Simulation summary

| Formula | Space group | Case | Method | Remark | Result |
|---|---|---|---|---|---|
| elementary step *HF → *F + *H on Rh(111) | - | - | harmonic transition-state theory on rev-vdW-DF2 | this method missed its lab check on barriers | log10 of the forward rate coefficient in s⁻¹ at 200 °C 7.2; log10 of the forward rate coefficient in s⁻¹ at 300 °C 8.0; log10 of the forward rate coefficient in s⁻¹ at 400 °C 8.5; common logarithm of the rate constant of the back reaction in s⁻¹ per site, at 300 °C and unit coverages 7.4; log10 γ at 300 °C, γ = reaction probability per gas-surface collision -3.9 |
| C-covered NiAl(110) surface with Al/Ni termination (atomic C adlayer) | - | 0.94 nm² cell | rev-vdW-DF2 | not checked against measurements | average formation energy per adsorbate at a coverage of 1.1 nm⁻², relative to gas-phase CH4 and H2 2.02 eV; average formation energy per adsorbate at a coverage of 4.3 nm⁻², relative to gas-phase CH4 and H2 2.45 eV |
| Gd-doped monoclinic ZrO2 (P21/c) with Gd on 12.5% of cation sites and charge-compensating vacancies on 3.12% of O sites | - | clamped to the polar phase's (001) plane at -2% biaxial strain, in its own lowest orientation, one quasi-random Zr28Gd4O62 cell | LDA | not checked against measurements | smallest pseudocubic lattice constant 4.963 Å; intermediate edge length of the pseudocubic cell 5.124 Å; largest of the three pseudocubic cell lengths 5.369 Å |
| isolated neutral Y–Sb atom pair | - | lowest electronic state found, head-on collision, by centre-of-mass energy | scalar-relativistic r²SCAN | not checked against measurements | closest-approach distance at 1 eV 2.104 Å; closest-approach distance at 3 eV 2.011 Å; closest-approach distance at 10 eV 1.810 Å; closest-approach distance at 30 eV 1.544 Å; closest-approach distance at 100 eV 1.229 Å; closest-approach distance at 300 eV 0.949 Å |
| zirconium-doped β-Ga2O3 (C2/m) at a doping level of 9.5×10²⁰ cm⁻³ (2.5% of the gallium sites) | - | periodic array of neutral dopants, site beside 6 O, at the undoped r2SCAN lattice, no spin-orbit coupling | TASK on r²SCAN geometries | not checked against measurements | Fermi level relative to the conduction band minimum in the rigid-band model of the undoped host with the same number of electrons 0.971 eV; rigid-band density of states at the Fermi level of the undoped host at the same electron concentration 1.8e+21 per eV per cm³ |
| reaction Ti(N(CH3)2)(Cp)* → Ti(N(CH3)2)* + (Cp)* on Al-terminated γ-TiAl(110) | - | - | rev-vdW-DF2 | this method puts whole depositions too far uphill | energy of reaction with all species adsorbed separately 1.64 eV |
| HF2⁻-mediated Si–O bond scission in the SiO2 model cluster Si(OSiH3)2(OH)-OSiH3 in water | - | 3 further explicit waters, etchant at 1 mol/L, associative path | B3LYP-D4/C-PCM | this method missed its lab check | Gibbs energy change at 25 °C on going from the structure at the foot of the ωB97M-V barrier to the one at its top 61.1 kJ mol⁻¹ |
| monoclinic HfO2 | P21/c | Br on O's site, on the O site with 3 Hf neighbours at a mean 2.08 Å, net spin 0 μB at charge +3 and 1 μB at charge +2 | r2SCAN | it has rearranged away from the named sites; one charge is never the lowest (negative U); such energies were too low in their lab check | E_em^vert (e⁻ capture, initial q = +3) 1.64 eV |
| N on O's site in amorphous In-Zn oxide (In:Zn = 1:1) | - | at an O site originally bonded to In at 2.10 Å, In at 2.14 Å, In at 2.17 Å, In at 2.18 Å | DD-PBE0 | a learned potential made the glass; not checked against measurements, and a related check on crystals missed; a single hole may be bound too weakly; one site in one model | effective two-electron correlation energy (U_eff) -0.99 eV |
| amorphous In-Ga-O with In:Ga = 3:1 | - | O atom (of a hydroxyl; neighbours In at 2.18 Å (which has 6 O), In at 2.21 Å (5 O), In at 2.24 Å (6 O); H at 0.988 Å; 0.99 Å from the defect) at interstitial H (charge +1; as a hydroxyl; nearest metals In at 2.5 Å, In at 2.6 Å, In at 2.8 Å, In at 2.9 Å and In at 2.9 Å) | HSE06 on r²SCAN geometries | such values missed their lab check; a learned potential made the glass | NQCC C_Q for ¹⁷O -4.83 MHz; EFG tensor asymmetry 0.30 |
| otherwise clean silicon (001)-(2×1) surface whose top atomic layer is germanium | - | reaction GeH3* → GeH2* + H* (decomposition of an adsorbed fragment; the group's H moves to a surface Ge atom that is three or more bonds from its site, and its Ge atom bonds to a surface Ge atom that is two bonds from its site) at the two atoms of one dimer (Ge-GeH3 and Ge-H), 2.36 nm² cell | r²SCAN+rVV10 | - | ZPE correction to E_a -0.07 eV |
| methylated a-SiO2 representing SiOCH, with surface densities of 2.8 nm⁻² for Si-CH3 and 1.4 nm⁻² for OH | - | tricarbonyl(trimethylenemethane)ruthenium adsorbed, 1.45 nm² cell | r²SCAN+rVV10 | not checked against measurements; one patch of a glass that a learned potential made; the slab may have a lower form | adsorption energy for molecular (undissociated) adsorption, negative if favorable -0.62 eV |
| anatase titanium dioxide | I4_1/amd, tetragonal | Fe_Ti center, charge 0, spin 2, about D2d symmetry, nucleus: Ti with 6 O at 1.89 to 2.01 Å, 3.78 Å from the atom with the most spin, mean of 4 alike | DD-PBE0 on HSE06 geometries | not checked against measurements; the sign means little, as η is near 1 | ⁴⁷Ti QCC -6.70 MHz |
| the aqueous reaction H2O + Si(OH)2(CH2SiH3)2 → SiH3(CH3) + Si(OH)3(CH2SiH3) | - | undissociated molecules at 1 mol/L in pure water, no explicit solvent | r²SCAN-D4/SMD//B3LYP-D4 | checked against only a few measurements | free-energy change ΔG from reactants to products at 25 °C -101.5 kJ mol⁻¹ |
| samarium-doped ZrO2 in the polar Pca2_1 phase, Sm on 6.25% of cation sites with compensating V_O on 1.56% of O sites | - | stress-free, one quasi-random Zr30Sm2O63 cell | r²SCAN+rVV10 | - | cell volume per cation 34.40 Å3; d_polar, anion average, referenced to fluorite sites 0.272 Å |
| gaseous W(CO)5(N2) | - | name: pentacarbonyl(dinitrogen)tungsten | ωB97M-V//ωB97X-D3(BJ) | not checked against measurements; far from the other functionals | vertical ionization potential 7.97 eV; adiabatic ionization energy 7.79 eV |
| the aqueous equilibrium [Fe(CH3N5)(OH)(H2O)4]²⁺ + CH2N5⁻ ⇌ [Fe(CH3N5)2(OH)2(H2O)2]⁺ + H2O | - | ligand, in any protonation state: 5-aminotetrazolate | r²SCAN-D4/SMD//B3LYP-D4 with 12 explicit outer waters | the same calculation in ωB97M-V/SMD missed its lab check; the method's mean absolute error on like measurements is 1.9 log units | log K for binding at 25 °C 3.2 |
| isolated neutral C–Ir atom pair | - | lowest electronic state found, relative to the separate atoms | scalar-relativistic Hartree-Fock | not checked against measurements | pair interaction energy at an interatomic distance of 0.5 Å 708.0 eV; pair interaction energy at an interatomic distance of 0.6 Å 394.9 eV; pair interaction energy at an interatomic distance of 0.7 Å 223.8 eV |
| Zr5CSb3 | P6_3/mcm, hexagonal | r2SCAN structure | PBEsol + Boltzmann transport with a constant relaxation time | the same calculation in r2SCAN missed its lab check on Hall coefficients for a constant mean free path | ordinary Hall coefficient R_0 at 295 K in a weak field parallel to a (negative for electron-like carriers) 0.289 ×10⁻¹⁰ m³/C; low-field ordinary Hall coeff. (295 K, B ∥ c, n-type negative) -11.1 ×10⁻¹⁰ m³/C; direction-averaged initial slope dρ_H/dB of the ordinary Hall resistivity at 295 K (negative if electron-like) -3.49 ×10⁻¹⁰ m³/C |
| the Σ29 (423)[11-2] symmetric tilt grain boundary in diamond-cubic Si | - | - | HSE06 | not checked against measurements | grain boundary energy per unit area 0.775 J m-2 |
| reaction Ni(acac)2(g) + SiH3CH3(g) → NiSi(s) + 1/2 CH2CCHCCH(g) + 3/2 CH3CCH(g) + 4 CO(g) + 6 H2(g) | - | acac: acetylacetonate | rev-vdW-DF2 | this method missed its lab check, putting depositions too far uphill | electronic contribution to the reaction energy 10.34 eV; ΔG_rxn (200 °C, each gas at 1 bar) 2.08 eV; ΔG_rxn (300 °C, each gas at 1 bar) 0.65 eV; ΔG_rxn (400 °C, each gas at 1 bar) -0.78 eV |
| isolated neutral Sr–Lu atom pair | - | lowest electronic state found, relative to the separate atoms | scalar-relativistic r²SCAN | not checked against measurements | pair interaction energy at an interatomic distance of 1.4 Å 43.09 eV; pair interaction energy at an interatomic distance of 1.5 Å 29.58 eV; pair interaction energy at an interatomic distance of 1.6 Å 20.42 eV; pair interaction energy at an interatomic distance of 1.8 Å 9.983 eV; pair interaction energy at an interatomic distance of 2 Å 5.133 eV; pair interaction energy at an interatomic distance of 2.2 Å 2.561 eV |
| gas-phase dissociative ionization e⁻ + PMe2(OSiMe3) → PMe2 + OSiMe3⁺ (rearranged) + 2 e⁻ | - | - | PBE0-D3(BJ)//ωB97X-D3(BJ) | not checked against measurements | thermochemical threshold E_th(0 K) 10.14 eV |
| aqueous cleavage of the Si-O bond of SiH2(SiH3)-OH (a cluster model of silicon) by HF with H3O⁺ | - | 3 further explicit waters, etchant at 1 mol/L, its parts already together, associative path | PBE0-D3(BJ)/SMD//B3LYP-D4 | this method missed its lab check | Gibbs energy change ΔG for forming the prereaction complex from the separated reactants at 25 °C 23.9 kJ mol⁻¹; ΔG‡(TS1) relative to separated reactants (Si–F formation + 2 H transfers, 25 °C) 46.8 kJ mol⁻¹; ΔG(separated reactants → intermediate adduct) at 25 °C 17.6 kJ mol⁻¹; relative free energy of the product complex (PC) at 25 °C, with the sum of the isolated reactants set to zero 6.6 kJ mol⁻¹ |
| isolated neutral Ba–Pb atom pair | - | lowest electronic state found, relative to the separate atoms | scalar-relativistic r²SCAN | not checked against measurements; lacks spin-orbit coupling, which matters here | pair interaction energy at an interatomic distance of 1.2 Å 169.5 eV; pair interaction energy at an interatomic distance of 1.3 Å 115.6 eV; pair interaction energy at an interatomic distance of 1.4 Å 80.04 eV; pair interaction energy at an interatomic distance of 1.5 Å 55.83 eV; pair interaction energy at an interatomic distance of 1.6 Å 38.98 eV; pair interaction energy at an interatomic distance of 1.8 Å 18.68 eV |
| the reaction CH3CH2CH2CH2* → CH3CH2CHCH2* + H* on Ru(10-15) | - | - | rev-vdW-DF2 | this method missed its lab check | activation energy from the adsorbed reactant 0.06 eV |
| WF6 on fluorinated β-phase Ga2O3(010) with terminal and bridging F densities of 2.9 and 8.7 nm⁻² | - | coverage 0.73 per nm², intact | r²SCAN+rVV10 | the surface is metastable, as it has a lower form | adsorbate net charge from Bader analysis -0.06 e; E_vac(after adsorption) − E_vac(before adsorption) -0.39 eV |
| gas-phase reaction BMe2(OMe) → BMe(OMe) + Me | - | - | a collision-limit estimate on PBE0-D3(BJ) | not checked against measurements | upper limit of log10 k∞ (k∞ in s⁻¹) at 200 °C -27.4; upper limit of log10 k∞ (k∞ in s⁻¹) at 300 °C -19.4; upper limit of log10 k∞ (k∞ in s⁻¹) at 400 °C -13.7 |
| wurtzite gallium nitride | - | Sr_Ga center, in its lowest form at each charge | HSE06 | not checked against measurements | ΔE^f (q = -1, E_F = E_v, hydrostatic, ΔV/V_0 = -1.5%) 295 meV; ΔE^f (q = -1, E_F = E_v, hydrostatic, ΔV/V_0 = +1.5%) -289 meV; strain-induced shift in formation energy under -2% in-plane biaxial strain on (001), q = -1, E_F = E_VBM 574 meV; strain-induced shift in formation energy under +2% in-plane biaxial strain on (001), q = -1, E_F = E_VBM -758 meV; change in defect formation energy at -1% strain under uniaxial stress along [100] for charge state -1, most favorable orientation, Fermi level at the VBM 61 meV; change in defect formation energy at +1% strain under uniaxial stress along [100] for charge state -1, most favorable orientation, Fermi level at the VBM -142 meV |
| unsupported 2-cation-layer (100) slab cleaved from ferroelectric o-ZrO2 (Pca21) | - | polar axis c, with 2 × (O replaced by 2 F) on each face per 26 Å² cell | HSE06 on r²SCAN+rVV10 geometries | this method missed its lab check; the k-mesh can miss a band edge | IE from the bulk valence band edge (two-face mean) 10.50 eV |
| Re on Zr's site in free-standing monolayer 1T-ZrS2 | - | - | r²SCAN+rVV10 | not checked against measurements | formation energy when neutral (from hcp Re and hcp Zr) 4.96 eV |
| gaseous Ta(NH2)4 | - | name: tetraamidotantalum | ωB97X-D3(BJ) | - | r(Ta-N) (center to ligand) 2.000 Å; smallest angle between two Ta–N bonds at the same Ta atom 106 °; largest ∠N–Ta–N 114 ° |